Simulation summary

an isolated Rh adatom on 2 ML of pseudomorphic Rh on Cu(111) was studied in DFT-PBEsol (remark: not checked against measurements; a lower route may have been missed; the adatom is partly embedded, or the surface buckles under it; probably depends on the cell's size; the added element's arrangement is assumed), where its E$_d$ (hopping, easiest direction) equals 0.480 eV and its E$_a$ for hopping along the second-fastest diffusion direction equals 0.480 eV. Within r2SCAN+rVV10, a single P atom adsorbed on monolayer 1T-HfS$_2$ (remark: this method missed its lab check on barriers) is found to have an E$_d$ (hopping, easiest direction) of 0.448 eV. Within RPBE, a single P adatom on the Pd(111) surface (remark: the same calculation in r2SCAN+rVV10 missed its lab check on barriers; the slab's magnetism may be an artefact) is found to have an E$_d$ (hopping, easiest direction) of 0.251 eV. Within DFT-PBEsol, isolated Co_ad on Rh(111) (biaxial tension, ε = 3%) (remark: not checked against measurements) is found to have an E$_d$ (hopping, easiest direction) of 0.293 eV. a single Zn adatom on the Ag(111) surface was studied in DFT-PBEsol (remark: the same calculation in r2SCAN+rVV10 missed its lab check on barriers), where its E$_d$ (hopping, easiest direction) equals 0.074 eV. a single Ta adatom on the Mo(211) surface was studied in DFT-PBEsol (remark: the same calculation in r2SCAN+rVV10 missed its lab check on barriers), where its E$_d$ (hopping, easiest direction) equals 0.538 eV, its E$_a$ for hopping along the second-fastest diffusion direction equals 2.790 eV and its activation energy for adatom exchange with a surface atom equals 1.281 eV. Within DFT-PBEsol, a single Ni adatom on the Au(100) surface (remark: the same calculation in r2SCAN+rVV10 missed its lab check on barriers) is found to have an E$_d$ (hopping, easiest direction) of 1.172 eV and an activation energy for adatom exchange with a surface atom of 0.250 eV. a lone Zr adatom on bare wurtzite ZnO(10$\bar{1}$0) was studied in r2SCAN+rVV10 (remark: this method missed its lab check on barriers; a lower site may have been missed; the adatom is metastable, as it's lower once it enters or rearranges the surface; it may sink or react before it hops; may depend on the cell and k-mesh; assumes that the spin changes freely along the path), where its E$_d$ (hopping, easiest direction) equals 1.226 eV. Within HSE06//r2SCAN+rVV10, the Fe monomer on monolayer MoSe$_2$ (remark: the same calculation in r2SCAN+rVV10 missed its lab check on barriers; assumes that the spin changes freely along the path) is found to have an E$_d$ (hopping, easiest direction) of 0.106 eV. a single Fe adatom on clean ZrN(100) was studied in RPBE (remark: the same calculation in r2SCAN+rVV10 missed its lab check on barriers; the program warned about an electronic state), where its E$_d$ (hopping, easiest direction) equals 0.778 eV. Within r2SCAN+rVV10, an isolated W adatom on Al(111) with 25% Pd in the top layer (remark: not checked against measurements; the adatom is metastable, as it's lower once it enters or rearranges the surface; it may sink or react before it hops; the adatom is partly embedded, or the surface buckles under it; functionals disagree on its spin; the added element's arrangement is assumed) is found to have an E$_d$ (hopping, easiest direction) of 1.208 eV and an activation energy for adatom exchange with a surface atom of 0.008 eV.